At the HSE06 on r²SCAN geometries level, an O atom (bonded to 1 In and 3 Zn; 2.62 Å from the defect) at an O vacancy holding one H (charge +1; as H on metal; the missing O was bonded to 4 Zn; nearest metals Zn at 1.8 Å, Zn at 1.8 Å, Zn at 2.0 Å, Zn at 2.4 Å and Zn at 3.1 Å) in amorphous oxide of In and Zn in the atomic ratio 1:2 (remark: such values missed their lab check; a learned potential made the glass) shows a quadrupole coupling C_Q of ¹⁷O of -3.43 MHz.
At the HSE06 on r²SCAN geometries level, an O atom (bonded to 1 In, 1 Ga and 1 Zn; 3.40 Å from the defect) at an O vacancy holding two H (charge +2; as one H on metal and a hydroxyl; the missing O was bonded to 1 In, 1 Ga and 1 Zn; nearest metals Zn at 1.9 Å, Ga at 1.9 Å, In at 2.3 Å, Ga at 3.3 Å and In at 3.7 Å) in amorphous In-Ga-Zn oxide (In:Ga:Zn = 3:2:1) (remark: such values missed their lab check; a learned potential made the glass) shows a quadrupole coupling C_Q of ¹⁷O of 5.13 MHz.
According to LAK on r²SCAN geometries, an O atom (bonded to 3 Ga; 3.75 Å from the defect) at an O vacancy (charge +2; the missing O was bonded to 3 Ga; nearest metals Ga at 2.1 Å, Ga at 2.3 Å, Ga at 2.7 Å, Ga at 2.7 Å and Ga at 3.8 Å) in amorphous oxide of In and Ga in the atomic ratio 1:5 (remark: such values missed their lab check; a learned potential made the glass) has a quadrupole coupling C_Q of ¹⁷O of 3.62 MHz.
At the HSE06 on r²SCAN geometries level, an O atom (neighbours Ga at 1.84 Å (which has 4 O), Zn at 2.13 Å (4 O), In at 2.24 Å (5 O), In at 2.57 Å (6 O); 2.79 Å from the defect) at an O vacancy holding one H (charge +1; as H on metal; the missing O was bonded to 1 Ga and 3 Zn; nearest metals Zn at 1.8 Å, Zn at 2.0 Å, Zn at 2.3 Å, Ga at 2.9 Å and Zn at 3.4 Å) in a-InGaZnO (In:Ga:Zn = 2:1:3) (remark: such values missed their lab check; a learned potential made the glass) shows a quadrupole coupling C_Q of ¹⁷O of 4.84 MHz and a field-gradient asymmetry η of 0.67.
According to LAK on r²SCAN geometries, an O atom (bonded to 2 Ga and 1 Zn; 2.95 Å from the defect) at an O vacancy holding one H (charge +1; as H on metal; the missing O was bonded to 2 Ga and 1 Zn; nearest metals Ga at 1.7 Å, Zn at 2.0 Å, Ga at 2.9 Å, Zn at 3.1 Å and Ga at 3.4 Å) in amorphous oxide of Ga and Zn in the atomic ratio 1:5 (remark: such values missed their lab check; a learned potential made the glass) has a quadrupole coupling C_Q of ¹⁷O of 4.66 MHz.
At the DFT-r2SCAN level, an O atom (bonded to 3 Ga; 3.68 Å from the defect) at interstitial H (charge -1; as H on metal; nearest metals Ga at 1.6 Å, Ga at 2.0 Å, Ga at 2.7 Å, Ga at 2.9 Å and Ga at 2.9 Å) in Ga2O3 (amorphous) (remark: such values missed their lab check; a learned potential made the glass; usually not the lowest form at this charge) shows a quadrupole coupling C_Q of ¹⁷O of 5.96 MHz and a field-gradient asymmetry η of 0.36.
According to LAK on r²SCAN geometries, an O atom (bonded to 1 Ga and 3 Zn; 2.86 Å from the defect) at interstitial H (charge -1; as H on metal; nearest metals Zn at 1.6 Å, Ga at 1.8 Å, Ga at 2.9 Å, Zn at 3.1 Å and Zn at 3.2 Å) in amorphous oxide of Ga and Zn in the atomic ratio 2:1 (remark: such values missed their lab check; a learned potential made the glass; usually not the lowest form at this charge) has a quadrupole coupling C_Q of ¹⁷O of -1.48 MHz.
At the LAK on r²SCAN geometries level, an O atom (bonded to 3 In; 2.79 Å from the defect) at interstitial H (charge +1; as a hydroxyl; nearest metals In at 2.5 Å, In at 2.5 Å, In at 2.7 Å, Ga at 2.7 Å and Ga at 2.7 Å) in amorphous oxide of In and Ga in the atomic ratio 1:2 (remark: such values missed their lab check; a learned potential made the glass) shows a quadrupole coupling C_Q of ¹⁷O of 4.90 MHz.
At the HSE06 on r²SCAN geometries level, an O atom (bonded to 3 In and 1 Ga; 3.21 Å from the defect) at an O vacancy (charge 0; the missing O was bonded to 3 In; nearest metals In at 1.6 Å, In at 1.9 Å, In at 2.3 Å, In at 3.3 Å and In at 3.5 Å) in amorphous oxide of In and Ga in the atomic ratio 2:1 (remark: such values missed their lab check; a learned potential made the glass) shows a quadrupole coupling C_Q of ¹⁷O of 2.19 MHz.
According to DFT-r2SCAN, an O atom (bonded to 4 In at 2.09 to 2.24 Å) in amorphous oxide of In and Zn in the atomic ratio 5:1 (pristine structure from quench run 7) (remark: such values missed their lab check; a learned potential made the glass) has a quadrupole coupling C_Q of ¹⁷O of 3.24 MHz and a field-gradient asymmetry η of 0.81.
According to HSE06 on r²SCAN geometries, an O atom (bonded to 4 In; 3.01 Å from the defect) (the lower in coupling of 2 such) at an O vacancy holding one H (charge +1; as H on metal; the missing O was bonded to 4 In; nearest metals In at 2.3 Å, In at 2.4 Å, In at 2.5 Å, In at 2.5 Å and In at 3.0 Å) in In2O3 (amorphous) (remark: such values missed their lab check; a learned potential made the glass; the sign means little, as η is near 1) has a quadrupole coupling C_Q of ¹⁷O of -0.67 MHz.
According to HSE06 on r²SCAN geometries, an O atom (bonded to 2 Ga and 1 Zn; 3.41 Å from the defect) at an O vacancy holding two H (charge 0; as two H on metals; the missing O was bonded to 2 Ga and 1 Zn; nearest metals Ga at 1.8 Å, Zn at 2.0 Å, Zn at 3.0 Å, Zn at 3.1 Å and Ga at 3.2 Å) in amorphous Ga-Zn oxide (Ga:Zn = 1:1) (remark: such values missed their lab check; a learned potential made the glass; includes a lasting rearrangement of the glass) has a quadrupole coupling C_Q of ¹⁷O of 4.18 MHz.
According to HSE06 on r²SCAN geometries, an O atom (bonded to 1 In, 1 Ga and 1 Zn; 3.74 Å from the defect) at an O vacancy with one H 2.7 Å away (charge -1; as H on metal; the missing O was bonded to 2 In and 1 Ga; the metals nearest to the vacant site are In at 1.5 Å, Ga at 1.7 Å, In at 2.9 Å, Zn at 3.2 Å and In at 3.3 Å) in a-InGaZnO (In:Ga:Zn = 3:1:1) (remark: such values missed their lab check; a learned potential made the glass; metals trap two of the electrons, and in HSE06 such forms are almost never as stable as charge +1; includes a lasting rearrangement of the glass) has a quadrupole coupling C_Q of ¹⁷O of 5.48 MHz.
According to LAK on r²SCAN geometries, an O atom (bonded to 3 In and 1 Ga; 2.65 Å from the defect) at interstitial H (charge -1; as H on metal; nearest metals Ga at 1.6 Å, In at 2.0 Å, In at 3.1 Å, In at 3.3 Å and In at 3.4 Å) in a-InGaZnO (In:Ga:Zn = 4:1:1) (remark: such values missed their lab check; a learned potential made the glass; usually not the lowest form at this charge; includes a lasting rearrangement of the glass) has a quadrupole coupling C_Q of ¹⁷O of -2.40 MHz.
At the HSE06 on r²SCAN geometries level, an O atom (bonded to 1 In and 3 Zn; 3.85 Å from the defect) at an O vacancy with one H 3.4 Å away (charge -1; as H on metal; the missing O was bonded to 3 In and 1 Ga; the metals nearest to the vacant site are Ga at 1.5 Å, Zn at 1.9 Å, Ga at 2.2 Å, Zn at 3.2 Å and Ga at 3.3 Å) in amorphous InGaZnO4 (remark: such values missed their lab check; a learned potential made the glass; metals trap two of the electrons, and in HSE06 such forms are almost never as stable as charge +1) shows a quadrupole coupling C_Q of ¹⁷O of 1.43 MHz.
At the DFT-r2SCAN level, an O atom (bonded to 3 Ga; 2.93 Å from the defect) at an O vacancy with one H 2.1 Å away (charge -1; as H on metal; the missing O was bonded to 3 Ga; the metals nearest to the vacant site are Ga at 1.5 Å, Ga at 1.6 Å, Ga at 2.1 Å, Ga at 3.2 Å and Zn at 3.3 Å) in amorphous oxide of Ga and Zn in the atomic ratio 5:1 (remark: such values missed their lab check; a learned potential made the glass; metals trap two of the electrons) shows a quadrupole coupling C_Q of ¹⁷O of 6.23 MHz and a field-gradient asymmetry η of 0.44.
According to DFT-r2SCAN, an O atom (bonded to 4 Zn at 1.99 to 2.06 Å) in amorphous In-Zn oxide (In:Zn = 1:5) (defect-free, quenched sample 6) (remark: such values missed their lab check; a learned potential made the glass) has a quadrupole coupling C_Q of ¹⁷O of -3.26 MHz and a field-gradient asymmetry η of 0.55.
According to DFT-r2SCAN, an O atom (bonded to 2 Ga and 1 Zn at 1.79 to 1.97 Å) in amorphous In-Ga-Zn oxide (In:Ga:Zn = 1:4:1) (defect-free, quenched sample 6) (remark: such values missed their lab check; a learned potential made the glass; the sign means little, as η is near 1) has a quadrupole coupling C_Q of ¹⁷O of 3.89 MHz and a field-gradient asymmetry η of 0.99.
At the HSE06 on r²SCAN geometries level, an O atom (neighbours Ga at 1.96 Å (which has 5 O), In at 2.22 Å (4 O), In at 2.25 Å (6 O), In at 2.27 Å (5 O); 2.55 Å from the defect) at an O vacancy holding one H (charge -1; as H on metal; the missing O was bonded to 3 In and 1 Ga; nearest metals In at 2.1 Å, In at 2.2 Å, Ga at 2.5 Å, In at 2.7 Å and In at 3.6 Å) in amorphous oxide of In and Ga in the atomic ratio 3:1 (remark: such values missed their lab check; a learned potential made the glass; it may ionize in a larger cell; metals trap two of the electrons, and in HSE06 such forms are almost never as stable as charge +1) shows a quadrupole coupling C_Q of ¹⁷O of -1.64 MHz and a field-gradient asymmetry η of 0.57.
At the DFT-r2SCAN level, an O atom (bonded to 2 In and 2 Zn; 2.94 Å from the defect) at an O vacancy (charge 0; the missing O was bonded to 3 In and 1 Zn; nearest metals In at 1.7 Å, In at 2.2 Å, Zn at 2.3 Å, In at 2.7 Å and Zn at 3.4 Å) in amorphous In-Zn oxide (In:Zn = 2:1) (remark: such values missed their lab check; a learned potential made the glass; it may ionize in a larger cell) shows a quadrupole coupling C_Q of ¹⁷O of 3.10 MHz and a field-gradient asymmetry η of 0.81.
According to DFT-r2SCAN, an O atom (bonded to 3 In and 1 Zn; 3.50 Å from the defect) at an O vacancy with one H 4.1 Å away (charge -1; as H on metal; the missing O was bonded to 2 In and 2 Zn; the metals nearest to the vacant site are Zn at 1.6 Å, In at 1.8 Å, In at 2.5 Å, In at 3.1 Å and Zn at 3.3 Å) in amorphous In-Zn oxide (In:Zn = 1:1) (remark: such values missed their lab check; a learned potential made the glass; metals trap two of the electrons, and in HSE06 such forms are almost never as stable as charge +1) has a quadrupole coupling C_Q of ¹⁷O of -1.74 MHz and a field-gradient asymmetry η of 0.76.
At the DFT-r2SCAN level, an O atom (bonded to 2 Ga and 1 Zn at 1.82 to 1.95 Å) in a-InGaZnO (In:Ga:Zn = 1:3:6) (pristine structure from quench run 6) (remark: such values missed their lab check; a learned potential made the glass) shows a quadrupole coupling C_Q of ¹⁷O of 4.03 MHz and a field-gradient asymmetry η of 0.40.
At the LAK on r²SCAN geometries level, an O atom (bonded to 2 In and 1 Ga; 3.17 Å from the defect) at interstitial H (charge -1; as a hydroxyl; nearest metals Ga at 2.3 Å, Ga at 2.5 Å, In at 2.5 Å, In at 3.2 Å and In at 3.2 Å) in amorphous oxide of In and Ga in the atomic ratio 1:1 (remark: such values missed their lab check; a learned potential made the glass; metals trap two of the electrons, and in HSE06 such forms are almost never as stable as charge +1; includes a lasting rearrangement of the glass) shows a quadrupole coupling C_Q of ¹⁷O of 5.09 MHz.
According to HSE06 on r²SCAN geometries, an O atom (bonded to 2 In and 2 Zn; 3.05 Å from the defect) at an O vacancy (charge +2; the missing O was bonded to 4 Zn; nearest metals Zn at 2.2 Å, Zn at 2.4 Å, Zn at 2.5 Å, Zn at 2.8 Å and Zn at 3.5 Å) in amorphous oxide of In and Zn in the atomic ratio 1:3 (remark: such values missed their lab check; a learned potential made the glass) has a quadrupole coupling C_Q of ¹⁷O of 2.93 MHz.
According to HSE06 on r²SCAN geometries, an O atom (bonded to 1 In, 1 Ga and 2 Zn at 1.88 to 2.27 Å) in amorphous In-Ga-Zn oxide (In:Ga:Zn = 5:1:6) (defect-free, quenched sample 6) (remark: such values missed their lab check; a learned potential made the glass) has a quadrupole coupling C_Q of ¹⁷O of -2.71 MHz.
At the DFT-r2SCAN level, an O atom (bonded to 1 Ga and 2 Zn; 3.12 Å from the defect) at an O vacancy (charge 0; the missing O was bonded to 4 Zn; nearest metals Zn at 1.6 Å, Zn at 1.7 Å, Zn at 1.8 Å, Zn at 1.8 Å and Ga at 3.5 Å) in amorphous In-Ga-Zn oxide (In:Ga:Zn = 1:1:4) (remark: such values missed their lab check; a learned potential made the glass) shows a quadrupole coupling C_Q of ¹⁷O of 3.04 MHz and a field-gradient asymmetry η of 0.86.
At the LAK on r²SCAN geometries level, an O atom (bonded to 2 In and 2 Zn; 3.19 Å from the defect) at an O vacancy holding one H (charge +1; as H on metal; the missing O was bonded to 1 In, 2 Ga and 1 Zn; nearest metals Ga at 1.8 Å, Zn at 2.2 Å, In at 2.4 Å, Ga at 3.1 Å and Zn at 3.5 Å) in a-InGaZnO (In:Ga:Zn = 2:3:1) (remark: such values missed their lab check; a learned potential made the glass; includes a lasting rearrangement of the glass) shows a quadrupole coupling C_Q of ¹⁷O of -3.16 MHz.
According to LAK on r²SCAN geometries, an O atom (bonded to 2 Ga and 2 Zn; 3.00 Å from the defect) at an O vacancy holding one H (charge +1; as H on metal; the missing O was bonded to 2 Ga and 1 Zn; nearest metals Ga at 1.8 Å, Zn at 2.0 Å, Ga at 2.8 Å, Zn at 3.3 Å and Ga at 3.5 Å) in a-InGaZnO (In:Ga:Zn = 1:3:2) (remark: such values missed their lab check; a learned potential made the glass; includes a lasting rearrangement of the glass) has a quadrupole coupling C_Q of ¹⁷O of 2.65 MHz.
According to DFT-r2SCAN, an O atom (bonded to 3 In and 1 Zn; 3.61 Å from the defect) at an O vacancy (charge +2; the missing O was bonded to 1 In and 3 Zn; nearest metals Zn at 2.2 Å, In at 2.2 Å, Zn at 2.3 Å, Zn at 2.3 Å and In at 2.8 Å) in a-InGaZnO (In:Ga:Zn = 5:1:3) (remark: such values missed their lab check; a learned potential made the glass) has a quadrupole coupling C_Q of ¹⁷O of 2.18 MHz and a field-gradient asymmetry η of 0.69.
According to DFT-r2SCAN, an O atom (bonded to 3 In and 1 Ga; to 2 In and 2 Ga without the defect; 3.57 Å from the defect) at an O vacancy (charge +2; the missing O was bonded to 2 In, 1 Ga and 1 Zn; nearest metals In at 1.9 Å, Ga at 2.0 Å, In at 2.6 Å, In at 2.9 Å and Zn at 3.2 Å) in a-InGaZnO (In:Ga:Zn = 3:1:2) (remark: such values missed their lab check; a learned potential made the glass; includes a lasting rearrangement of the glass) has a quadrupole coupling C_Q of ¹⁷O of 2.23 MHz and a field-gradient asymmetry η of 0.52.
According to DFT-r2SCAN, an O atom (neighbours Ga at 1.88 Å (which has 3 O), In at 2.10 Å (5 O), In at 2.14 Å (5 O); 2.59 Å from the defect) at an O vacancy with one H 2.7 Å away (charge -1; as H on metal; the missing O was bonded to 3 In; the metals nearest to the vacant site are Ga at 1.6 Å, In at 2.1 Å, In at 2.1 Å, In at 2.2 Å and In at 3.9 Å) in a-InGaZnO (In:Ga:Zn = 10:1:1) (remark: such values missed their lab check; a learned potential made the glass; it may ionize in a larger cell; metals trap two of the electrons, and in HSE06 such forms are almost never as stable as charge +1) has a quadrupole coupling C_Q of ¹⁷O of 4.71 MHz and a field-gradient asymmetry η of 0.82.